With DFT (PBE), we obtain for the rhombohedral NaCrSSe (11-20) surface (#160) (3.7 Å film) a surface formation energy of 0.43 J/m². Calculations on the (10-10) surface of AgCu2 (P-3m1) (4.7 Å film) with PET-OMat-S (machine-learned potential) yield a surface formation energy of 1.15 J/m². With DFT (PBE), we obtain for the kesterite Ag2ZnSiSe4 (100) surface (15.0 Å film) a surface formation energy of 0.35 J/m². With DFT (PBE), we obtain for the tetragonal HfZrC2 (110) surface (#123) (11.6 Å film) a surface formation energy of 1.76 J/m². Calculations on the orthorhombic GeSc2Se2Te2 (010) surface (#44) (8.5 Å film) with r2SCAN meta-GGA (remark: doubtful: it includes the strain energy of another functional's geometry) yield a surface formation energy of 0.31 J/m². Calculations on the wurtzite BeO (10-10) surface (14.0 Å film) with DFT (PBEsol) yield a surface formation energy of 1.52 J/m². With PET-MAD-S 1.6 (machine-learned potential), we obtain for the face-centered cubic Al (111) surface (9.3 Å film) a surface formation energy of 1.02 J/m². Experimentally, Al (Fm-3m) has a mean surface energy of 1.08 J/m² (polycrystal). Calculations on the trigonal YAlN2 (11-20) surface (#156) (6.9 Å film) with PET-MAD-S 1.6+D3(BJ) (machine-learned potential) yield a surface formation energy of 1.12 J/m². With PET-OMAD-S (machine-learned potential), we obtain for the scheelite-type PbMoO4 (001) surface (6.2 Å film) a surface formation energy of 0.23 J/m². Calculations on the monoclinic GaAl2 (001) surface (#12) (4.7 Å film) with PET-OMAD-S (machine-learned potential) yield a surface formation energy of 0.74 J/m². Calculations on the (111) surface of L12 PdNi3 (Pm-3m) (6.3 Å film) with DFT (PBE) yield a surface formation energy of 1.69 J/m². With DFT (PBE), we obtain for the monoclinic Cd3ZnS2Se2 (010) surface (#8) (6.3 Å film) a surface formation energy of 0.32 J/m².